DFT results

We ran HSE06-D3(BJ)//r²SCAN+rVV10 on the reaction O-H* + MoO2Cl2 → O-MoO2Cl* + HCl (first ligand exchange) on hydroxylated (111) surface of bixbyite-type Y₂O₃, bearing 3.1 bridging OH groups per square nanometre (cell cross-section 1.94 nm² parallel to the surface) (remark: r2SCAN+rVV10 missed its lab check on barriers; a higher saddle may lie on the way; a lower path may exist) and found that its activation barrier (from the adsorbed state) is 1.82 eV, its transition-state energy (relative to the separated reactants) is -1.29 eV and its reverse barrier (from the adsorbed products) is 0.50 eV.
We ran harmonic transition-state theory on rev-vdW-DF2 on the reaction H2O* + O* → 2 OH* on Ni-terminated δ-Ni2Si(100) (axes b < a < c) (remark: this method missed its lab check on barriers) and found that its log10 of the forward rate constant in s⁻¹ (200 °C, per site at unit coverages) is 8.8, its log10 of the forward rate constant in s⁻¹ (300 °C, per site at unit coverages) is 9.2, its log10 of the forward rate constant in s⁻¹ (400 °C, per site at unit coverages) is 9.5 and its log10 of the backward rate constant in s⁻¹ (300 °C, per site at unit coverages) is 7.1.
When gaseous Hf(NMe2)2⁻ (doublet, anion of: bis(dimethylamido)hafnium) is calculated with ωB97X-D3(BJ) (remark: more diffuse functions might bind the anion more; the ion is at best metastable), the Hf-N distance (center to ligand) is 2.091 Å and the N-Hf-N angle is 130 degrees.
When B-doped Pbcn HfO₂ (6.25 cat.% B) with compensating O vacancies on 1.56% of O sites (zero pressure, one Hf₃₀B₂O₆₃ SQS) is calculated with r²SCAN+rVV10 (remark: not checked against measurements), the shortest edge of the pseudocubic cell is 4.893 Å, the middle edge of the pseudocubic cell is 5.173 Å and the longest edge of the pseudocubic cell is 5.699 Å.
We ran ωB97M-V//ωB97X-D3(BJ) on the formation of Nb(N(CH₃)₂)Br₄ and SiH₃Br from NbBr₅ and SiH₃N(CH₃)₂ by gas-phase ligand exchange (remark: not checked against measurements) and found that its reaction enthalpy at 298 K is -51.7 kJ/mol, its Gibbs energy of reaction at 100 °C and 1 bar is -51.8 kJ/mol, its Gibbs energy of reaction at 200 °C and 1 bar is -51.6 kJ/mol, its Gibbs energy of reaction at 300 °C and 1 bar is -51.4 kJ/mol and its Gibbs energy of reaction at 400 °C and 1 bar is -51.2 kJ/mol.
When an O atom (bonded to 1 In, 1 Ga and 1 Zn; 3.60 Å from the defect) at an O vacancy (charge 0; the missing O was bonded to 2 In and 1 Zn; nearest metals Zn at 1.7 Å, In at 1.8 Å, In at 2.3 Å, Ga at 3.2 Å and Ga at 3.2 Å) in amorphous InGaZnO₄ quenched at 270 K/ps is calculated with DFT-r2SCAN (remark: not checked against measurements; a learned potential made the glass; with the core hole its sign may differ), the initial-state O 1s binding-energy shift (relative to its element's mean in the defect-free film) is -0.19 eV and the initial-state O 1s binding-energy shift (relative to the same atom without the defect) is 0.06 eV.
When O vacancy in the vicinity of the a-InGaZnO₄/a-SiO₂ interface (1.3 Å into the amorphous SiO2 from interface 2, total charge +1, reaction: among the atoms of Si-H-Si, a step that breaks In-O, Zn-O, Zn-O, O-Si and Si-H and forms In-O, Zn-O, Si-Si and O-H) is calculated with HISS (remark: one path at one site in one model; a more direct path may be much lower; an end point may not be fully relaxed; more than one step, with one saddle converged; the path dips below its end; the products have a lower arrangement; not checked against measurements), the reverse barrier is 0.46 eV.
We ran r²SCAN+rVV10//rev-vdW-DF2 on SiCl₂SiCl₃(ads) → SiCl₃(ads) + SiCl₂(ads) on TaSi₂(101̄2) with Si termination (remark: the same calculation in rev-vdW-DF2 missed its lab check) and found that its activation barrier from the adsorbed reactant is 0.67 eV.
We ran PBE0-D3(BJ) on r²SCAN+rVV10 geometries on the reaction Si-O + H2O → Si-OH + H-O of one molecule with one Si-O bond in borophosphosilicate glass with three B and two P to 14 Si (modelled as Si28B6P4O75) (at one 1.64 Å bond picked as typical, with the attacked Si bonded to 4 O, and the leaving O to 2 Si at an angle of 128° to the bond) (remark: the glass is a bond-switching model; a higher saddle may lie on the way) and found that its calculated gap of the cell at Γ (at the transition state) is 7.72 eV.
When a free-standing (001) film of 6 cation layers cut from polar orthorhombic (Pca21) Hf0.5Zr0.5O2 (polar axis c, Hf and Zr in alternate planes, with 1 × (Cl⁻ added on the positive face and H⁺ added on the negative face) per 26 Å² cell) is calculated with r²SCAN on r²SCAN+rVV10 geometries (remark: not checked against measurements; sensitive to the arrangement of H), the vacuum level at the polarization's positive face minus that at its negative face is 0.42 eV.
We ran ωB97M(2)//PBE0-D3(BJ) on the gas-phase reaction Ba(iPr-amd)2 → Ba(iPr-amd) + iPr-amd (iPr-amd: N,N'-diisopropylacetamidinato) (remark: not checked against measurements) and found that its bond dissociation enthalpy at 298 K is 388.3 kJ/mol.
We ran ωB97M-V//r²SCAN+rVV10 on the reaction Ru(tmm)(CO)3 → Ru(tmm)(CO)2* + CO (Ru(tmm)(CO)3 = tricarbonyl(trimethylenemethane)ruthenium) at a full inhibitor layer of acetylacetone (enol) (bound by Hacac + OH* → C5H7O2* + H2O; 3.3 per nm²), less one molecule per cell, on a-HfO₂ with a surface OH coverage of 6.7 per nm² (cell footprint 1.19 nm²) (remark: not checked against measurements; one patch of a glass that a learned potential made) and found that its reaction energy (from the separated reactants to the adsorbed products) is 1.07 eV and its reaction energy (from the separated reactants to the separated products) is 0.89 eV.
When a suspended (110)-oriented film, 2.83 nm in thickness, of copper dialuminide (I4/mcm) ([11̄1̄] transport at 300 K, 27 atomic layers, two Al-terminated surfaces with an as-cut outer Al–Cu interlayer distance of 0.77 Å) is calculated with PBEsol on rescaled r²SCAN geometries (remark: not checked against measurements), the ballistic conductance per width is 32.5 G₀/nm, the ballistic conductance per cross-sectional area is 0.889 ×10¹⁵ S/m², the ratio to the bulk's ballistic conductance per area is 0.904 and the ratio to the bulk's conductivity (at the same constant relaxation time) is 0.772.
When a slab model of the orthorhombic Pbcn ZrO₂ (100) surface (free-standing, 6 cation layers) (indexing cell 5.0 Å × 5.6 Å × 5.2 Å, H₂O uptake of 2 per 29 Å² per side) is calculated with one-shot HSE06 on r²SCAN+rVV10 orbitals and geometries (remark: the same calculation in r2SCAN+rVV10 missed its lab check; the Pbcn crystal isn't quite a minimum), the surface energy (mean of both faces, relative to the crystal and free H2O at 0 K) is 0.0 J/m² and the energy change from the bare film (per H2O taken up, negative if favorable) is -1.848 eV.
We ran r²SCAN+rVV10 on Zn_Sn defect in a free-standing 1T-SnSe₂ monolayer (remark: a lower bound, as the guest's own compounds aren't counted; not checked against measurements) and found that its formation energy when neutral (Sn-rich, with Zn from hcp Zn) is 1.23 eV and its formation energy when neutral (Se-rich, with Zn from hcp Zn) is 0.12 eV.
We ran ωB97M-V//ωB97X-D3(BJ) on the gas-phase dissociative electron attachment e⁻ + ZrMeF → ZrF + CH3⁻ (remark: not checked against measurements; a ground state's spin is unsure) and found that its thermochemical threshold energy at 0 K is 2.84 eV.